Crystal  Space group  Method  E_form [eV per atom]  experiment
InBeCl2  P-4m2  r2SCAN  -1.14  -
cinnabar-type mercuric selenide  -  r²SCAN+rVV10  -0.25  HgSe (α, F-43m): formation enthalpy = -60 kJ/mol (298.15 K, third-law evaluation, gas flow vapour pressure)
AuCs3Si4  Pmmn  r2SCAN  -0.24  -
Zr4CN3  P3m1  r2SCAN  -1.70  -
SnNH3ICl  P-1  rev-vdW-DF2  -0.58  -
MoO5S  P4/n  r²SCAN+U  -1.58  -
Li2CuSb  F-43m  HSEsol  -0.53  -
Rb2Ba2Mg7Ga4F24  P-3m1  r2SCAN  -3.34  -
SrCaYCu2Si2S  R3m  r2SCAN  -1.04  -
AlHgCaNaS4  Pc  PBEsol  -1.13  -
Sc6CrS8  I4/mmm  r2SCAN  -2.00  -
SnV6O12  R-3  r2SCAN  -2.48  -
BeZr2P2  P63/mmc  r2SCAN  -1.14  -
AgSbTe3  R-3m  r²SCAN+D4  -0.06  -
Cs4Te3S3  P1  r2SCAN  -0.98  -
galena (lead sulphide)  -  HSE06  -0.56  formation enthalpy = -100.42 kJ/mol (298.15 K)
MgTaN2  R-3m  r2SCAN  -1.28  -
Ni4CoSi10  I4/m  r2SCAN  -0.39  -
Cd3Sb2O8  P-1  r2SCAN  -1.44  -
ZnCdAs4  F222  r²SCANh  -0.16  -
Zn2Cu3Fe3  P4/mmm  r2SCAN  0.00  -
Sn2CsI5  C2/m  r²SCAN+rVV10  -0.83  -
Ta2O3  R-3  r2SCAN  -2.60  -
Ca4MgNi  F-43m  revTPSS  -0.01  -
W2Pb3O9  R-3c  r²SCANh  -1.84  -
Rh7Y4As6  Im-3m  r2SCAN  -1.10  -
TaCuS2  R3m  r2SCAN  -0.83  -
NpTlO4  P21/c  r2SCAN  -2.26  -
Ti4N3  C2/m  r2SCAN  -1.78  -
VO2F  Pmm2  r²SCAN+U  -2.41  -
Ga2PtTe4  P-3m1  HSE06+D3  -0.40  -
In2TeSe4  C2/m  r²SCAN+rVV10  -0.47  -